Computed values

Crystal & System & Theory & Remark & Result \\
\hline
an O vacancy near the interface of amorphous SiO2 on amorphous InGaZnO4 (model 2) & 2.3 Å into the amorphous InGaZnO4 from interface 1, at a site bonded to 1 Ga + 1 In + 1 Zn & r2SCAN meta-GGA & one site in one model; a metastable level in HSE06; the glass itself may hold the carrier; includes a wider rearrangement of the stack; the same calculation in HSE06 missed its lab check & (+1/0) charge transition level above the a-InGaZnO4 VBM 1.23 eV \\
oxygen vacancy near the a-Al2O3/a-InGaZnO4 interface & a-InGaZnO4 side of interface 1, d = 0.2 Å & r2SCAN meta-GGA & one site in one model; one charge is only metastable; the glass itself may hold the carrier; a lower structure may be missing; the same calculation in HSE06 missed its lab check & (+2/+1) charge transition level above the a-InGaZnO4 VBM 2.27 eV; (+2/0) charge transition level above the a-InGaZnO4 VBM 1.75 eV \\